Computed values

We ran DFT-HSE06 on Y2VBiO8 (I-4m2) and found that its calculated band gap is 3.35 eV.
We ran BEEF-vdW on orthorhombic SrBa2O3 (Immm) (remark: doubtful) and found that its hole mass (harmonic mean over directions) is 1.047 m_e.
When rhombohedral GaInSSe (R3m) (-1% isotropic strain within the (0001) plane) is calculated with r2SCAN+D4, the volume is 25.0 Å³ per atom.
When HgZnS2 (Pna21) (+1% biaxial strain in the (001) plane) is calculated with DFT-r2SCAN (remark: without LO-TO splitting), the highest zone-center phonon frequency is 319 cm⁻¹.
We ran PET-OMAD-S (machine-learned potential) on tetragonal PdTa2 (P4/nmm) and found that its formation energy is -0.26 eV per atom.
We ran DFT (LDA) on TiNbRu3Al (Amm2) and found that its density of states within about 0.2 eV of the Fermi level is 0.216 states/eV per atom.
We ran DFT-HSE06 on trigonal Au2LaSrP2 (P-3m1) (in the SrLaPt2P2 lattice) and found that its calculated band gap is 0.00 eV.
When CoAuAgIn2 (P3m1) is calculated with DFT-r2SCAN, the formation energy is 0.05 eV per atom.
We ran WC on orthorhombic Hg2KBSe2S2 (Pmn21) (remark: doubtful) and found that its density of states within about 0.4 eV of the Fermi level is 0.114 states/eV per atom.
When rhombohedral AlZnAsSe (R3m) is calculated with DFT-r2SCAN, the lowest optical phonon at the zone centre (negative if imaginary) is 66.49 cm⁻¹, the mean lattice thermal conductivity at 300 K is 18.48 W/(m K), the lattice thermal conductivity across the c axis at 300 K is 19.50 W/(m K) and the mean lattice thermal conductivity at 300 K with a single isotope of each element is 19.34 W/(m K).
We ran GW (G0W0@PBEsol) on tetragonal Rb4SSe (P4/mmm) and found that its calculated smallest direct gap is 3.289 eV.
When hexagonal InPd2Au3 (P-6m2) is calculated with DFT-PBEsol, the elastic constant C33 is 274.0 GPa, the elastic constant C44 is 47.88 GPa, the Drude plasma energy (mean over directions) is 6.458 eV, the Drude plasma energy (in the basal plane) is 6.756 eV, the Drude plasma energy (along c) is 5.816 eV and the resistivity times mean free path, ρλ (mean over directions) is 10.59 10⁻¹⁶ Ω m².